With DFT-r2SCAN, we obtain for a Zn atom (bonded to 4 O; 2.27 Å from the defect) at interstitial H (charge -1; as a hydroxyl; nearest metals Zn at 2.3 Å, Zn at 2.4 Å, Zn at 2.5 Å, In at 2.9 Å and Zn at 2.9 Å) in amorphous In-Ga-Zn oxide (In:Ga:Zn = 5:1:6) (remark: such values missed their lab check; a learned potential made the glass; it may ionize in a larger cell; metals trap two of the electrons, and in HSE06 such forms are almost never as stable as charge +1; includes a lasting rearrangement of the glass) a quadrupole coupling C_Q of ⁶⁷Zn of 8.3 MHz and a field-gradient asymmetry η of 0.32.
With DFT-r2SCAN, we obtain for a Zn atom (bonded to 4 O; 3.61 Å from the defect) at an O vacancy (charge +2; the missing O was bonded to 3 Ga; nearest metals Ga at 1.8 Å, Ga at 1.8 Å, Ga at 2.3 Å, Zn at 3.3 Å and Zn at 3.4 Å) in amorphous Ga-Zn oxide (Ga:Zn = 1:1) (remark: such values missed their lab check; a learned potential made the glass; includes a lasting rearrangement of the glass; the sign means little, as η is near 1) a quadrupole coupling C_Q of ⁶⁷Zn of 21.5 MHz and a field-gradient asymmetry η of 0.95.
With LAK on r2SCAN geometries, we obtain for a Zn atom (bonded to 4 O at 1.92 to 2.11 Å) in amorphous InGaZnO_x (In/Ga/Zn molar ratio 2/3/1) (defect-free, quenched sample 8) (remark: such values missed their lab check; a learned potential made the glass) a quadrupole coupling C_Q of ⁶⁷Zn of -23.5 MHz.
Calculations on a Zn atom (bonded to 4 O; 2.88 Å from the defect) at interstitial H (charge -1; as a hydroxyl; nearest metals Zn at 2.5 Å, Zn at 2.5 Å, Zn at 2.6 Å, Zn at 2.6 Å and Zn at 2.9 Å) in amorphous GaZnO_x (Ga/Zn = 1/5) with DFT-r2SCAN (remark: such values missed their lab check; a learned potential made the glass; it may ionize in a larger cell; metals trap two of the electrons, and in HSE06 such forms are almost never as stable as charge +1; includes a lasting rearrangement of the glass) yield a quadrupole coupling C_Q of ⁶⁷Zn of -7.6 MHz and a field-gradient asymmetry η of 0.79.